{"compound": "Ca4Cd", "space_group": "I4/m", "method": "HSE06 hybrid DFT", "C33 [GPa]": 41.14, "C44 [GPa]": 15.83, "Poisson's ratio ν_H in the Hill approximation": 0.306, "longitudinal wave velocity of the polycrystalline aggregate [km/s]": 3.677, "transverse wave speed c_T in a polycrystalline solid [km/s]": 1.942, "θ_D from elastic constants [K]": 192.3}
{"compound": "orthorhombic TiNbAl₂", "space_group": "#31", "method": "HSE12s", "calculated VBM–CBM gap [eV]": 0.00}